With ωB97X-D3(BJ), we obtain for the W(OH)2Br3···H2O precursor complex on the gas-phase protolysis pathway to W(OH)3Br2 + HBr (spin doublet) a length of the W–Br bond that is cleaved in the reaction of 2.59 Å, a Mayer bond index of the W-Br bond that the reaction cleaves of 0.80, a length of the H–O bond that is cleaved in the reaction of 0.97 Å, a Mayer bond index of the H-O bond that the reaction cleaves of 0.94, a r(W–O) for the bond made in the reaction of 2.27 Å and a MBO of the W–O bond that forms in the reaction of 0.36.
Calculations on the gas-phase formation of WBrCl4 and HCl from WCl5 and HBr by protonolysis with ωB97X-D3(BJ) yield a r_W–Br (new bond in product 1) of 2.38 Å, a Mayer's bond order for the new tungsten-bromine bond in the first-listed product of 1.22, a Hirshfeld atomic charge of tungsten in product 1 of 0.48 e, a distance between the newly bonded H and Cl atoms in the second product of 1.28 Å and a Mayer bond order between the newly bonded H and Cl atoms in the second product of 0.99.
With ωB97X-D3(BJ), we obtain for the product complex of the gas-phase ligand exchange WBr5 + GeH4 → WHBr4 + GeH3Br (doublet) a length of the W–Br bond that is cleaved in the reaction of 2.78 Å, a Mayer bond index of the W-Br bond that the reaction cleaves of 0.41, a length of the Ge–H bond that is cleaved in the reaction of 2.59 Å, a Mayer bond index of the Ge-H bond that the reaction cleaves of 0.03, a r(W–H) for the bond made in the reaction of 1.68 Å and a MBO of the W–H bond that forms in the reaction of 0.87.
Calculations on the W(NH2)2Br3 + NH3 → W(NH2)3Br2 + HBr protolysis transition state in the gas phase (along the doublet reaction coordinate) with ωB97X-D3(BJ) yield a breaking tungsten–bromine bond distance of 3.88 Å, a Mayer bond order of the scissile tungsten–bromine bond of 0.08, a breaking hydrogen–nitrogen bond distance of 1.46 Å, a Mayer bond order of the scissile hydrogen–nitrogen bond of 0.27, a length of the developing tungsten–nitrogen bond of 2.03 Å and a MBO of the forming W–N bond of 0.93.